Calculated properties

FrRbSeS3 (Cm)
functional: HSE12s
remark: doubtful: it includes the strain energy of another functional's geometry
energy of mixing from FrRbSe4 and FrRbS4 in the C2/m structure: 12.18 meV/atom